Calculated properties

* DyAsS (space group #62), electron transport: r2SCAN+SOC (remark: The undoped crystal's own electrons and holes change the coefficient by 10 μV/K or more up to 10¹⁹ per cm³ at 300 K, up to 10²⁰ at 600 K and up to 10²⁰ at 900 K, and the second set's often at heavier doping and lower temperature too. Those values hang on the gap, and on giving electrons and holes the same relaxation time. r2SCAN usually makes a gap too narrow. In the DFT code and without spin-orbit coupling, HSE06 gives these bands a gap of 0.03 eV) (S²σ/τ)_max at T = 300 K 45 ×10¹⁰ W/(m K² s), (S²σ/τ)_max at T = 600 K 75 ×10¹⁰ W/(m K² s), (S²σ/τ)_max at T = 900 K 100 ×10¹⁰ W/(m K² s)